Formula	Space group	Case	Functional	Density of states N(E) averaged over approximately EF ± 0.4 eV [states/eV per atom]
SrMg4La	F-43m	Zn substitutional on Mg (Zn_Mg), 1 in 16	DFT-r2SCAN	0.748
TiMo3S7Se	Pm	neutral S on the Mo site (S_Mo) (next to 5 S and 1 Se), 24-atom cell	DFT-r2SCAN	0.388
Ba2Ag4Ga3Al	C222	In substitutional on Ag (In_Ag) (site 1 of 3), 1 in 12	rev-vdW-DF2	0.550
NbSe5	-	I substitutional on Se (I_Se) (next to 1 Nb and 2 Se) in a sheet, 1 in 30	HSEsol	0.139